Calculated properties

According to r2SCAN meta-GGA, Ag4Al2BaSr [Amm2] (1 + 1 superlattice) has a Sr–neighbour distance averaged over the 19 closest atoms of 3.800 Å. According to r2SCAN meta-GGA, SSe3TiZr [Cm] (remark: doubtful: it includes the strain energy of another functional's geometry) has a ΔHf of -1.5 eV atom⁻¹.